Relaxed structures from a DFT study of Si on As's site at the Al core of the 90° Shockley partial in AlAs (F-43m)

They can include metastable forms and reference structures, such as a clean host or a free molecule. Learned potentials proposed many of the starting structures, and made any amorphous part.

The defect in the dipole's cell (Al288As287Si, net moment 1 μB), relaxed in r2SCAN:
576
Lattice="19.6482 -19.728 0.0167 22.0094 19.728 -0.0284 0 0 16.0645" pbc="T T T"
As 20.453 -16.853 0.015
Al 22.748 -16.015 0.022
As 15.684 -13.567 0.011
As 22.638 -13.555 0.014
Al 18.008 -12.739 0.013
Al 24.921 -12.683 0.006
As 10.991 -10.278 0.022
As 17.981 -10.275 0.009
As 24.9 -10.237 0.004
Al 20.304 -9.45 0.009
As 20.345 -6.988 0.005
As 27.232 -6.98 0.006
Al 22.665 -6.154 0.006
Al 29.546 -6.199 0.024
Al 8.661 -6.085 0.019
As 22.797 -3.691 0.003
As 29.61 -3.736 0.022
As 8.635 -3.601 0.023
Al 3.851 -2.86 0.017
Al 25.124 -2.856 0.005
As 18.518 -0.434 -0.004
Al 1.141 0.421 0.021
Al 20.857 0.419 -0.004
As 35.479 2.823 0
As 7.644 2.927 -0.002
As 21.165 2.871 -0.004
Al 23.506 3.713 0.001
Al 37.803 3.698 -0.016
As 16.697 6.138 -0.001
As 30.647 6.114 0.028
As 23.626 6.175 0.001
Al 19.007 6.969 -0.002
Al 25.962 6.993 0.009
Al 32.987 6.96 0.001
As 12.158 9.442 -0.006
As 19.053 9.429 0.001
As 26.01 9.463 0.001
Al 14.467 10.215 0.016
Al 21.358 10.272 -0.005
Al 28.341 10.295 0.012
As 14.446 12.653 0.049
As 21.334 12.736 -0.011
As 28.342 12.774 -0.003
Al 16.732 13.483 -0.015
Al 23.644 13.568 -0.012
As 23.545 16.03 -0.023
As 3.494 -0.411 0.09
Al 8.229 0.52 0.072
Al 30.632 3.631 0.081
Al 31.936 -3.026 0.194
As 32.501 -0.618 0.653
As 34.782 -0.625 1.732
As 12.274 -3.652 1.918
As 14.966 -0.388 1.91
Al 10.982 0.649 1.855
As 16.987 -16.849 2.011
Al 19.299 -16.017 2.021
As 19.179 -13.56 2.019
As 26.066 -13.5 2.002
Al 14.48 -12.775 2.02
Al 21.488 -12.732 2.02
As 14.48 -10.293 2.017
As 21.457 -10.273 2.014
As 28.335 -10.245 2.005
Al 16.815 -9.458 2.018
Al 30.651 -9.497 2.015
Al 9.826 -9.419 2.034
Al 23.761 -9.434 2.016
As 30.642 -7.068 2.025
As 16.861 -6.986 2.018
As 23.798 -6.979 2.012
As 9.845 -6.924 2.028
Al 19.199 -6.165 2.014
Al 26.107 -6.157 2.013
Al 12.202 -6.121 1.978
As 19.329 -3.702 2.013
As 26.217 -3.7 2.012
As 5.083 -3.649 2.029
Al 35.167 -3.053 1.994
Al 21.671 -2.862 2.007
Al 28.534 -2.902 2.036
Al 7.42 -2.777 2.049
Al 14.663 -2.846 1.979
As 21.999 -0.41 1.988
As 28.871 -0.448 1.983
Al 4.728 0.444 2.047
Al 17.346 0.408 1.96
Al 24.37 0.425 1.96
Al 39.343 0.427 1.966
As 4.246 2.878 2.009
As 17.696 2.854 1.99
As 24.678 2.877 1.995
As 10.888 3.049 2.005
Al 34.193 3.578 2.009
Al 20.022 3.694 1.996
Al 27.056 3.669 2.015
Al 6.493 3.788 1.992
Al 13.215 3.776 2.002
As 27.133 6.144 2.009
As 34.152 6.076 1.999
As 13.273 6.212 2.005
As 20.152 6.154 2.003
Al 29.482 6.949 2.046
Al 15.587 6.975 2.011
Al 22.47 6.995 2.006
Al 8.705 7.051 1.973
As 15.608 9.419 2.025
As 29.513 9.439 2.019
As 22.521 9.46 2.004
Al 17.905 10.246 2.009
Al 24.843 10.293 2.006
As 17.875 12.701 2.006
As 24.832 12.763 1.998
Al 20.166 13.545 1.996
Al 27.157 13.605 2.003
As 20.058 16.004 1.979
Al 22.346 16.848 1.98
As 22.021 19.303 1.985
Al 32.948 -6.327 2.096
As 31.768 2.793 2.122
As 32.924 -3.909 2.205
As 7.173 -0.305 2.158
Al 31.158 0.403 2.403
As 11.751 -0.443 3.872
As 38.139 -0.426 3.914
Al 35.744 0.4 3.876
As 20.455 -16.854 4.025
Al 22.751 -16.018 4.037
As 15.68 -13.58 4.023
As 22.635 -13.562 4.028
Al 18.005 -12.748 4.025
Al 24.926 -12.72 4.029
As 10.992 -10.291 4.035
As 17.984 -10.285 4.021
As 24.89 -10.271 4.023
Al 20.305 -9.455 4.022
Al 27.189 -9.457 4.018
Al 13.321 -9.433 4.023
As 20.35 -6.995 4.016
As 27.195 -7.02 4.023
As 13.349 -6.946 4.013
Al 29.506 -6.274 4.032
Al 22.666 -6.153 4.018
Al 15.698 -6.132 4.018
Al 8.685 -6.04 4.042
As 29.524 -3.856 4.039
As 36.297 -3.773 4.033
As 15.794 -3.656 4.019
As 22.795 -3.696 4.011
Al 3.823 -2.868 4.023
Al 18.172 -2.863 4.011
Al 25.118 -2.86 4.02
Al 11.168 -2.847 3.962
As 3.504 -0.411 4.005
As 18.448 -0.408 4.003
As 25.423 -0.411 3.991
Al 1.164 0.423 3.992
Al 14.049 0.415 4.026
Al 20.831 0.418 3.989
Al 27.771 0.38 4.024
As 28.207 2.833 4.041
As 35.45 2.845 3.998
As 14.302 2.872 3.99
As 21.168 2.869 3.996
As 7.537 3.036 4.036
Al 16.607 3.691 4.01
Al 23.512 3.702 4.001
Al 37.793 3.685 3.985
As 16.71 6.146 4.018
As 23.632 6.168 4.006
As 9.837 6.295 3.992
Al 32.986 6.943 4.016
Al 12.15 7.031 4.015
Al 19.017 6.972 4.013
Al 25.968 6.992 4.012
As 19.054 9.428 4.013
As 12.151 9.464 4.016
As 26.018 9.467 4.01
Al 14.469 10.212 4.042
Al 21.358 10.27 4.011
Al 28.351 10.305 4.02
As 21.328 12.731 4.003
As 28.362 12.795 4.01
Al 16.728 13.5 4.021
Al 23.636 13.561 4.002
As 23.526 16.021 3.99
Al 18.894 16.849 3.977
As 8.705 -3.521 4.055
Al 30.617 3.604 4.136
Al 9.806 3.872 4.052
As 30.645 6.094 4.074
As 14.455 12.644 4.079
Al 31.78 -3.022 4.193
Al 8.037 0.646 4.328
As 31.456 -0.64 4.569
Al 10.319 0.638 5.51
Al 39.325 0.413 5.934
As 16.965 -16.862 6.023
Al 19.283 -16.032 6.032
As 19.17 -13.571 6.034
Al 14.511 -12.746 6.034
Al 21.48 -12.742 6.037
As 14.496 -10.276 6.025
As 21.448 -10.282 6.032
As 28.334 -10.238 6.031
Al 16.827 -9.451 6.025
Al 30.649 -9.479 6.043
Al 9.828 -9.426 6.043
Al 23.752 -9.441 6.028
As 16.87 -6.985 6.013
As 23.783 -6.989 6.029
As 30.647 -7.045 6.049
As 9.843 -6.931 6.045
Al 19.204 -6.163 6.018
Al 26.091 -6.172 6.03
Al 12.192 -6.095 6.033
As 5.016 -3.709 6.03
As 19.332 -3.703 6.006
As 26.183 -3.728 6.034
As 12.249 -3.603 6.045
Al 21.669 -2.863 6.012
Al 28.482 -2.905 6.025
Al 35.144 -2.942 6.03
Al 7.324 -2.824 6.048
As 28.923 -0.52 5.956
As 34.889 -0.478 5.951
As 21.973 -0.412 5.989
Al 24.311 0.433 5.994
As 4.207 2.875 6.043
As 17.728 2.857 6.014
As 24.656 2.884 6.015
As 10.968 2.969 5.978
Al 20.046 3.691 6.011
Al 27.022 3.696 6.023
Al 34.262 3.671 6.045
Al 13.255 3.754 6.008
As 34.193 6.14 6.023
As 13.285 6.198 6.007
As 20.163 6.153 6.018
As 27.119 6.163 6.027
Al 15.593 6.98 6.031
Al 22.478 6.986 6.016
Al 8.696 7.054 6.011
As 15.612 9.423 6.048
As 22.517 9.449 6.017
As 29.508 9.449 6.033
Al 17.913 10.242 6.023
Al 24.836 10.272 6.018
As 17.886 12.691 6.018
As 24.806 12.735 6.01
Al 20.169 13.555 6.009
Al 27.126 13.561 6.013
As 20.058 16.018 5.99
Al 22.348 16.857 5.996
As 22.042 19.317 5.973
As 26.054 -13.505 6.055
Al 32.951 -6.283 6.099
Al 14.659 -2.812 6.053
As 6.753 -0.422 6.132
Al 4.484 0.415 6.08
Al 17.345 0.412 6.052
Al 6.464 3.776 6.067
Al 29.467 6.966 6.057
As 32.923 -3.85 6.167
As 14.96 -0.358 6.153
As 31.933 2.801 6.155
Al 32.626 0.414 6.385
As 10.194 -0.424 7.744
Al 27.797 0.4 7.917
Al 36.009 0.397 7.907
As 20.433 -16.859 8.049
As 15.686 -13.571 8.044
As 22.63 -13.558 8.049
Al 18.01 -12.743 8.045
Al 24.912 -12.684 8.048
As 17.982 -10.279 8.037
As 24.895 -10.237 8.04
Al 13.323 -9.453 8.034
Al 20.302 -9.452 8.039
Al 27.2 -9.421 8.034
As 13.371 -6.977 8.015
As 20.34 -6.989 8.033
As 27.228 -6.975 8.039
Al 15.719 -6.165 8.025
Al 22.656 -6.153 8.034
As 36.3 -3.796 8.017
As 15.85 -3.706 8.013
As 22.776 -3.692 8.029
As 29.6 -3.737 8.047
Al 3.826 -2.868 8.05
Al 18.208 -2.878 8.022
Al 25.095 -2.851 8.024
Al 10.84 -2.808 7.955
As 18.56 -0.433 7.999
As 25.423 -0.402 8.004
As 38.316 -0.435 7.992
Al 20.877 0.421 8.002
As 28.196 2.848 8.024
As 35.481 2.826 8.038
As 7.621 2.881 8.03
As 21.18 2.873 8.023
As 14.399 3.018 8.02
Al 23.514 3.71 8.026
Al 37.805 3.696 8.019
Al 9.865 3.796 7.986
Al 16.684 3.76 8.026
As 9.844 6.236 7.997
As 16.752 6.2 8.035
As 23.627 6.17 8.03
Al 32.978 6.947 8.031
Al 12.153 7.004 8.015
Al 19.05 7.004 8.03
Al 25.959 6.984 8.037
As 12.155 9.439 8.021
As 25.998 9.449 8.032
As 19.07 9.454 8.033
Al 21.371 10.283 8.026
Al 28.327 10.267 8.042
As 21.333 12.742 8.02
As 28.304 12.735 8.028
Al 16.732 13.486 8.023
Al 23.64 13.565 8.02
As 23.528 16.024 8.009
Al 18.907 16.828 8.009
Al 22.724 -16.02 8.06
As 10.987 -10.288 8.055
Al 29.541 -6.193 8.051
Al 8.614 -6.143 8.054
As 8.524 -3.683 8.061
As 3.46 -0.419 8.127
Al 1.122 0.415 8.057
Al 7.914 0.404 8.111
Al 30.604 3.596 8.111
As 30.639 6.09 8.062
Al 14.461 10.227 8.055
As 14.439 12.67 8.094
Al 31.917 -3.013 8.23
Al 13.952 0.621 8.254
As 32.466 -0.604 8.717
Al 11.642 0.625 9.397
As 34.769 -0.616 9.766
As 12.265 -3.593 9.898
As 16.99 -16.851 10.05
As 26.061 -13.519 10.034
As 14.479 -10.302 10.044
As 21.453 -10.275 10.047
As 28.332 -10.249 10.032
Al 16.815 -9.465 10.046
Al 30.651 -9.504 10.04
Al 23.756 -9.434 10.049
As 30.646 -7.075 10.044
As 16.861 -6.996 10.042
As 23.787 -6.979 10.043
Al 19.195 -6.168 10.043
Al 26.096 -6.161 10.042
Al 12.197 -6.082 9.989
As 19.326 -3.705 10.042
As 26.188 -3.704 10.034
Al 35.157 -3.043 10.034
Al 21.661 -2.86 10.037
Al 28.5 -2.916 10.043
Al 14.703 -2.834 10.002
As 28.79 -0.457 9.973
As 15.265 -0.435 10.037
As 21.956 -0.407 10.035
Al 17.535 0.404 10.04
Al 24.295 0.438 10.006
Al 39.369 0.429 10.017
As 4.225 2.868 10.043
As 10.961 2.949 9.97
As 17.757 2.864 10.033
As 24.663 2.885 10.04
Al 34.189 3.57 10.043
Al 20.061 3.703 10.038
Al 27.038 3.684 10.042
Al 6.48 3.761 10.008
Al 13.227 3.809 10.001
As 34.144 6.069 10.032
As 13.293 6.242 10.035
As 20.174 6.162 10.038
As 27.126 6.154 10.048
Al 8.699 7.045 9.994
Al 15.603 6.994 10.041
Al 22.484 6.999 10.039
As 22.524 9.461 10.037
Al 17.915 10.255 10.042
Al 24.842 10.288 10.039
As 17.882 12.707 10.041
As 24.82 12.754 10.032
Al 20.172 13.547 10.031
Al 27.141 13.587 10.038
As 20.065 16.006 10.018
Al 22.352 16.849 10.022
As 22.045 19.306 10.047
Al 19.299 -16.018 10.061
As 19.178 -13.561 10.054
Al 14.476 -12.783 10.051
Al 21.486 -12.734 10.057
Al 9.828 -9.418 10.066
As 9.848 -6.923 10.056
Al 32.94 -6.299 10.142
As 5.047 -3.675 10.064
Al 7.37 -2.802 10.104
Al 4.662 0.425 10.115
Al 29.479 6.947 10.074
As 15.617 9.435 10.056
As 29.514 9.437 10.051
As 31.75 2.771 10.168
As 32.897 -3.865 10.268
As 7.039 -0.351 10.257
Al 31.044 0.399 10.45
As 11.789 -0.393 11.685
Al 27.685 0.412 11.95
Al 35.758 0.41 11.891
Al 27.185 -9.472 12.045
Al 13.32 -9.43 12.043
As 20.344 -6.994 12.049
As 27.184 -7.037 12.049
As 13.35 -6.944 12.017
Al 15.705 -6.15 12.046
Al 22.659 -6.154 12.049
As 29.487 -3.911 12.036
As 15.815 -3.684 12.04
As 22.781 -3.696 12.045
Al 18.188 -2.868 12.047
Al 25.1 -2.866 12.042
Al 11.214 -2.774 11.967
As 25.371 -0.41 12.028
As 38.144 -0.426 11.95
Al 14.082 0.383 11.993
As 14.307 2.861 11.99
As 35.457 2.851 12.029
As 7.563 3.007 12.038
Al 16.605 3.685 12.024
Al 23.513 3.716 12.048
Al 37.8 3.69 12.019
Al 9.838 3.834 11.968
As 16.718 6.142 12.043
As 23.634 6.18 12.05
As 9.846 6.269 11.992
Al 32.985 6.946 12.048
Al 12.149 7.038 12.03
Al 19.022 6.972 12.042
As 19.06 9.428 12.045
As 12.15 9.469 12.047
As 26.021 9.477 12.047
Al 21.362 10.27 12.045
As 21.334 12.731 12.039
As 28.371 12.804 12.04
Al 23.641 13.562 12.04
As 23.533 16.022 12.031
Al 18.899 16.848 12.012
As 20.461 -16.855 12.068
Al 22.758 -16.023 12.076
As 15.68 -13.576 12.056
As 22.636 -13.567 12.065
Al 18.006 -12.746 12.058
Al 24.927 -12.728 12.055
As 10.991 -10.289 12.068
As 17.982 -10.284 12.054
As 24.885 -10.278 12.053
Al 20.302 -9.455 12.054
Al 29.503 -6.327 12.053
Al 8.697 -6.023 12.067
As 36.3 -3.772 12.062
As 8.736 -3.505 12.073
Al 3.831 -2.869 12.071
As 3.527 -0.411 12.116
As 18.54 -0.421 12.101
Al 1.184 0.423 12.066
Al 20.876 0.423 12.073
As 28.194 2.841 12.071
As 21.178 2.876 12.055
As 30.64 6.102 12.108
Al 25.968 7.003 12.051
Al 14.469 10.213 12.07
Al 28.355 10.314 12.051
As 14.458 12.646 12.107
Al 16.733 13.5 12.054
Al 30.611 3.615 12.168
Al 31.703 -3.043 12.271
Al 8.095 0.619 12.329
As 31.179 -0.625 12.788
Al 10.436 0.661 13.416
As 28.882 -0.61 13.827
As 34.836 -0.483 13.929
Al 12.206 -6.106 14.043
As 12.278 -3.633 14.035
Al 28.474 -3.03 14.04
Al 35.138 -2.947 14.049
Al 39.323 0.417 13.971
As 10.946 3.015 13.957
Al 13.23 3.766 13.979
As 13.285 6.206 14.026
Al 8.713 7.04 14.016
Al 15.592 6.975 14.049
As 17.891 12.687 14.05
As 24.824 12.749 14.047
Al 20.173 13.552 14.043
Al 27.148 13.583 14.046
As 20.064 16.016 14.023
Al 22.353 16.857 14.034
As 22.037 19.316 14.021
As 16.97 -16.857 14.057
Al 19.29 -16.028 14.069
As 19.17 -13.568 14.069
As 26.069 -13.506 14.079
Al 14.513 -12.737 14.064
Al 21.481 -12.741 14.07
As 14.495 -10.267 14.052
As 21.446 -10.282 14.065
As 28.338 -10.25 14.055
Al 30.652 -9.486 14.076
Al 9.83 -9.415 14.076
Al 16.827 -9.45 14.06
Al 23.75 -9.447 14.059
As 30.645 -7.052 14.084
As 16.87 -6.986 14.052
As 23.777 -6.994 14.059
As 9.853 -6.92 14.071
Al 32.951 -6.298 14.125
Al 19.205 -6.166 14.057
Al 26.087 -6.196 14.061
As 5.062 -3.682 14.067
As 19.336 -3.706 14.052
As 26.159 -3.746 14.059
Al 14.667 -2.859 14.059
Al 21.675 -2.864 14.059
Al 7.39 -2.811 14.083
As 14.972 -0.404 14.12
As 22.001 -0.414 14.072
Al 17.355 0.411 14.089
Al 24.331 0.442 14.058
As 4.245 2.877 14.076
As 17.694 2.856 14.052
As 24.658 2.891 14.06
Al 20.024 3.693 14.056
Al 27.02 3.702 14.059
Al 34.274 3.684 14.073
Al 6.501 3.779 14.063
As 20.153 6.153 14.056
As 27.122 6.169 14.064
As 34.196 6.15 14.054
Al 22.472 6.991 14.056
Al 29.468 6.98 14.092
As 15.616 9.416 14.073
As 22.52 9.455 14.054
As 29.51 9.462 14.066
Al 17.914 10.237 14.053
Al 24.841 10.283 14.055
As 32.92 -3.862 14.192
Al 4.601 0.427 14.159
As 31.941 2.827 14.183
As 6.929 -0.39 14.251
Al 32.609 0.442 14.455
Si 10.969 -0.311 15.719
Al 35.97 0.387 15.909
As 13.372 -6.976 16.046
As 36.299 -3.799 16.035
Al 11.012 -2.765 16.009
As 25.547 -0.41 16.001
As 38.283 -0.437 16.005
Al 27.942 0.415 15.988
Al 13.664 0.5 16.018
As 14.232 2.905 16.032
As 28.234 2.86 16.041
Al 9.872 3.838 15.983
As 9.855 6.264 16.029
Al 12.165 7.009 16.042
Al 18.903 16.827 16.032
Al 13.328 -9.448 16.067
Al 27.207 -9.43 16.063
Al 15.718 -6.163 16.064
As 15.839 -3.702 16.057
Al 18.199 -2.884 16.061
Al 16.57 3.681 16.054
